Computed values

crystal	symmetry	functional	remark	energy of formation [eV/atom]	experiment
monoclinic Cl4Po3Te	Cm, monoclinic	rVV10	-	-0.53	-
trigonal B2HgN8Si8	P-3m1, trigonal	PBEsol+D3(BJ)	-	1.11	-
NaHSe	P21/m	LDA	doubtful: it includes the strain energy of another functional's geometry	-0.61	NaHSe (II, R-3m): formation enthalpy -27.8 kcal/mol
cubic Hf2MnRu	Fm-3m, cubic	LDA	-	-0.44	-
rhombohedral BaCoLa2	R3m, rhombohedral	HSE06	-	0.11	-
hexagonal GeHf2N	P63/mmc, hexagonal	r²SCAN+rVV10	-	-1.29	-
orthorhombic PdTi5	Cmmm, orthorhombic	HSE06	-	-0.16	-
trigonal Au2BaLaZn2	P-3m1, trigonal	PET-OMAD-S (machine-learned potential)	-	-0.57	-